CdHg6SeTe6 [Imm2, No. 44], neutral Se(Hg) defect (site 3 of 3), 28-atom supercell, elemental reference states; OFR2 (remark: doubtful: it includes the strain energy of another functional's geometry); energy of formation: 1.35 eV
Sr3Pt7Au2 [C2/m], neutral Pt vacancy (6-fold site), 36-atom cell, from the pure elements; PET-OMAD-S (machine-learned potential); energy of formation: 2.02 eV